Ba3Ta2TiO9 (space group P-3m1) / r2SCAN meta-GGA / E_form -3.3 eV/atom
ScTi2Ga4 (space group I4/mmm) / r2SCAN meta-GGA / E_form -0.6 eV/atom